First-principles data

Calculations on Na2Pd2In (C2/c, #15) with DFT (r2SCAN) yield a net magnetization of 0.00 μ_B/atom.

With DFT (r2SCAN), we obtain for cubic GeTe (Fm-3m) a density of 6.23 g cm⁻³ and an E_coh of 3.07 eV atom⁻¹. In experiments on it, the density is 6.14 g/cm³ (halite). In experiments on GeTe (R3m), the cohesive energy is 589 kJ/mol (heats of formation).

With DFT (r2SCAN), we obtain for La3Lu4Th4 (I4/mmm) a density of 9.54 g cm⁻³, an E_coh of 4.76 eV atom⁻¹ and an electronic density of states at the Fermi level N(EF) of 1.337 per eV per atom.

Calculations on SiNH (Pca2_1, #29) with DFT (r2SCAN) yield a mean atomic volume of 11.8 Å³ per atom.

With DFT (r2SCAN), we obtain for Re2MnB2 (P4/mbm) (no spin) a ΔHf of -0.11 eV atom⁻¹.

With DFT (PBE), we obtain for TiO (P-62m) a ΔHf of -2.56 eV atom⁻¹. When TiO (phase not stated) is measured, the formation enthalpy is -542.7 kJ/mol, or -2.812 eV/atom (298.15 K).

Calculations on UTcB4 (Cmmm, #65) with DFT (r2SCAN) yield a mean atomic volume of 10.3 Å³ per atom.

Calculations on HoLuPt (P-62m, #189) with DFT (PBE) yield a mean atomic volume of 24.1 Å³ per atom.

With DFT (PBE), we obtain for ScTiCu2 (P4/mmm, #123) a mean atomic volume of 15.9 Å³ per atom.

With r2SCAN+U, we obtain for KCrTiF6 (P4mm, #99) a largest local moment of 3.15 μB, a net magnetization of 0.00 T and a ferromagnetic stabilization energy relative to the lowest competing magnetic order of -12 meV per magnetic atom.

Calculations on Gd2CICl (P3m1) with r2SCAN+rVV10 yield a ΔHf of -1.44 eV atom⁻¹.

With DFT (PBE), we obtain for AgAuF6 (P4_2/mcm, #132) a density of 6.05 g cm⁻³, an energy above the convex hull of competing phases of 31 meV/atom and an E_coh of 2.59 eV atom⁻¹.

With HSE06+D3, we obtain for NaAg5I6 (P3m1, #156) a net magnetization of 0.00 μ_B/atom.

Calculations on LaO(O3) (Pcca, #54) with hybrid DFT (HSE06) yield a calculated E_gap of 2.77 eV.

Calculations on SrNiN (Cmcm, #63) with r2SCAN+rVV10 yield a largest local moment of 0.47 μB, a net magnetization of 0.00 T, a magnitude of the spin polarisation of the Fermi-level density of states of 0.0 % and a ferromagnetic stabilization energy relative to the lowest competing magnetic order of -22 meV per magnetic atom.

With DFT (r2SCAN), we obtain for GeSiP2 (R3m) a ΔHf of -0.09 eV atom⁻¹.